Simulation summary

| Compound | Symmetry | Case | Theory | ΔE vs. the undeformed cell [meV atom⁻¹] | Average in-plane stress (tensile positive) [GPa] |
|---|---|---|---|---|---|
| aluminium vanadate | F-43m | +2% (001) biaxial strain | CHGNet 0.3.0 (machine-learned potential) | 2.682 | 1.011 |
| GaAl3BAs5 | R3m | +1.5% (0001) biaxial strain | GFN1-xTB (tight binding) | 4.153 | 2.125 |